DFT results

Mg4Ta6Mo6InGeC9 [Cm], (001) surface; the study of adsorption in HSE06+D4 (starting from r²SCAN's structures); adsorption energy of C by HSE06+D4: 3.13 eV